{"formula": "Bi2In2Sb2Te9", "case": "Cd_{Bi} center in a sheet, 1 of 4 replaced", "xc": "DFT (r2SCAN)", "remark": "doubtful", "work function φ [eV]": 5.27}
{"formula": "SnBiSe", "sg": "P3m1", "case": "sheet, 1 layer", "xc": "rVV10", "remark": "doubtful", "work function φ [eV]": 3.63}
{"formula": "(100) Al2Ga2Yb surface", "sg": "I4/mmm", "case": "8.3 Å slab", "xc": "hybrid DFT (HSE06)", "work function φ [eV]": 4.20}
{"formula": "(001) Pt8Sn surface", "sg": "I4/mmm", "case": "7.9 Å slab", "xc": "r2SCAN+SOC", "work function φ [eV]": 5.37}
{"formula": "NNi6Zn2", "case": "(111) slab, approximately 12 Å thick, indexed in the ordered unit cell, with Cu on the outermost Ni sites", "xc": "N12", "work function φ [eV]": 4.54}
{"formula": "(10-11) Hf6Zn7 surface", "sg": "R-3m", "case": "8.8 Å slab", "xc": "vdW-DF3-opt2", "work function φ [eV]": 3.95}
{"formula": "HfSeTe", "sg": "P21/m", "case": "2D slab, 2 monolayers", "xc": "rev-vdW-DF2", "work function φ [eV]": 5.04}
{"formula": "HfMgZn", "case": "(100) slab, thickness ≈ 8 Å, Cd substituted for the outermost Mg", "xc": "hybrid DFT (HSE06)", "remark": "doubtful: this k-mesh is coarse for a metal", "work function φ [eV]": 3.64}
{"formula": "(110) CoV8 surface", "sg": "I4/mmm", "case": "6.2 Å slab", "xc": "DFT-PBEsol", "work function φ [eV]": 4.92}
{"formula": "Y5RuAg4", "case": "(101) film, about 10 Å thick (on the ordered crystal's own axes), with Zn for the outermost Ag", "xc": "DFT-PBEsol", "work function φ [eV]": 3.46}
{"formula": "(10-10) CoGeTi surface", "sg": "P63mc", "case": "6.9 Å slab", "xc": "DFT (r2SCAN)", "work function φ [eV]": 4.69}
{"formula": "MoIr3Al2", "sg": "P4/mmm", "case": "(110) surface, 12.2 Å film", "xc": "DFT (r2SCAN)", "work function φ [eV]": 4.82}
{"formula": "Pu2Ni2Sn", "sg": "P4/mbm", "case": "(100) surface, 3.5 Å film", "xc": "DFT (r2SCAN)", "remark": "not the ground state", "work function φ [eV]": 2.71}
{"formula": "(001) AgAu2Cu2Pd2 surface", "sg": "C2/m", "case": "5.9 Å slab", "xc": "DFT (r2SCAN)", "remark": "doubtful", "work function φ [eV]": 4.60}
{"formula": "Sn2Se3", "sg": "P-3m1", "case": "sheet, 1 layer", "xc": "rVV10", "work function φ [eV]": 5.30}
{"formula": "(100) Mn2TiV6 surface", "sg": "C2/m", "case": "4.4 Å slab", "xc": "DFT-PBEsol", "remark": "doubtful", "work function φ [eV]": 4.02}
{"formula": "LaRh2", "sg": "P63/mmc", "case": "(10-10) surface, 4.6 Å film", "xc": "DFT-PBEsol", "work function φ [eV]": 2.75}
{"formula": "(10-10) Cu7Ni2 surface", "sg": "P-31m", "case": "7.5 Å slab", "xc": "DFT-PBEsol", "work function φ [eV]": 4.45}
{"formula": "(101) RhW surface", "sg": "P4/mmm", "case": "11.2 Å slab", "xc": "MVS", "work function φ [eV]": 5.11}
{"formula": "(100) Ni2P2Yb surface", "sg": "I4/mmm", "case": "11.5 Å slab", "xc": "DFT-PBEsol", "work function φ [eV]": 4.08}
{"formula": "MgYPt4Al2", "sg": "R-3m", "case": "(11-20) surface, 8.6 Å film", "xc": "r2SCAN+D3(BJ)-ATM", "work function φ [eV]": 4.40}
{"formula": "BaIr", "sg": "P63/mmc", "case": "(11-20) surface, 10.9 Å film", "xc": "DFT (r2SCAN)", "work function φ [eV]": 2.25}
{"formula": "(0001) D024 Pt3Zr surface", "case": "11.5 Å slab", "xc": "r2SCAN+D3(BJ)+SOC", "work function φ [eV]": 5.02}
{"formula": "(11-20) CSc3 surface", "sg": "R-3m", "case": "6.5 Å slab", "xc": "HISS", "work function φ [eV]": 2.93}